Computed values

1. Y$_2$In (P6$_3$/mmc, No. 194), (10$\bar{1}$0)-oriented surface, 4.6 Å thick film: DFT (PBEsol) electronic density of states near the Fermi level (within about 0.2 eV) 1.211 states/eV per atom
2. WMoGeSi$_3$ (Amm2, No. 38), (010)-oriented surface, 9.2 Å thick film: PW91 (remark: doubtful) electronic density of states near the Fermi level (within about 0.2 eV) 0.520 states/eV per atom
3. MoPt, (100) thin film, ~11 Å slab cut parallel to {0001} of the hexagonal parent structure, with Co occupying the outermost Mo sites: DFT-LDA electronic density of states near the Fermi level (within about 0.2 eV) 1.132 states/eV per atom, spin polarization around the Fermi energy -28.20 %, maximum site-projected spin moment 1.705 Bohr magnetons
4. zirconium, (111) thin film, t ≈ 10 Å, outermost Zr atoms replaced with Ta: PW91 electronic density of states near the Fermi level (within about 0.2 eV) 1.728 states/eV per atom
5. Mo2C (Pbcn), (010) surface, 6.1 Å film: revPBE electronic density of states near the Fermi level (within about 0.2 eV) 0.765 states/eV per atom
6. D022 VPd$_3$: DFT (PBEsol) electronic density of states near the Fermi level (within about 0.2 eV) 0.834 states/eV per atom, average Fermi velocity 2.902 10⁵ m/s, spin polarization around the Fermi energy 23.06 %, maximum site-projected spin moment 0.378 Bohr magnetons
7. molybdenum tetraboride (Immm, No. 71): DFT (PBE) electronic density of states near the Fermi level (within about 0.2 eV) 0.081 states/eV per atom
8. NbMoSe$_4$ (Cm, No. 8): DFT (PBE) electronic density of states near the Fermi level (within about 0.2 eV) 0.552 states/eV per atom
9. LaIn$_3$ (Pm$\bar{3}$m, No. 221), (111)-oriented surface, 8.3 Å thick film: DFT (PBE) electronic density of states near the Fermi level (within about 0.2 eV) 0.821 states/eV per atom
10. NbW$_2$CN$_2$ (P$\bar{6}$m2, No. 187), (11$\bar{2}$0)-oriented surface, 4.3 Å thick film: DFT (PBE) electronic density of states near the Fermi level (within about 0.2 eV) 0.709 states/eV per atom
11. NbMn, (010) thin film, roughly 11 Å in thickness, corresponding to a {110} face of the cubic parent: DFT (PBE) electronic density of states near the Fermi level (within about 0.2 eV) 1.036 states/eV per atom, spin polarization around the Fermi energy 13.35 %, maximum site-projected spin moment 1.834 Bohr magnetons
12. NiFe (R-3m): DFT (PBEsol) electronic density of states near the Fermi level (within about 0.2 eV) 0.916 states/eV per atom, average Fermi velocity 3.409 10⁵ m/s, spin polarization around the Fermi energy -61.14 %, maximum site-projected spin moment 2.533 Bohr magnetons [measured: Fe0.5Ni0.5 (alloy, Fm-3m): ordered moment 2.54 μB (single crystal, for Fe, 300 K, disordered, neutron scattering)]